Calculated properties

Formula & Symmetry & Theory & Remark & Effective mass of electrons [mₑ] \\
\hline
Zn$_{4}$SeTe$_{3}$ & No. 38 & TASK & - & 0.18 \\
Cs$_{2}$PtS$_{2}$ & No. 71 & HSE & doubtful & 0.92 \\